Simulation summary

rVV10 gives Tl2O2ClI in Pmm2 (+3.6% biaxial strain in the (001) plane, other dimensions held) (remark: without LO-TO splitting) a highest zone-center phonon frequency of 445 cm-1.
PET-OMat-S (machine-learned potential) predicts that Ga2Al2N3P in Cmm2 (remark: without LO-TO splitting) has a highest zone-center phonon frequency of 586 cm-1.
HSE predicts that BaCa2O3 (barium calcium oxide) in Immm (remark: without LO-TO splitting) has a highest zone-center phonon frequency of 397 cm-1.
HSE predicts that C15 TiCo2 in Fd-3m (+5.4% shear, axes [001] and [110]) (remark: without LO-TO splitting) has a highest zone-center phonon frequency of 395 cm-1.
r²SCAN+rVV10 predicts that Ti4NbS5Se5 in P3m1 (remark: without LO-TO splitting) has a highest zone-center phonon frequency of 383 cm-1.
GGA-PBEsol predicts that intermetallic PtCu in P4/nmm (remark: without LO-TO splitting) has a highest zone-center phonon frequency of 246 cm-1.
PET-OMAD-S (machine-learned potential) predicts that SrCaTi2N4 (strontium calcium titanium nitride) in P4mm (remark: without LO-TO splitting) has a highest zone-center phonon frequency of 809 cm-1.
HSE gives Ca2RhAuN (calcium rhodium gold nitride) in P4/mmm (remark: without LO-TO splitting) a highest zone-center phonon frequency of 788 cm-1.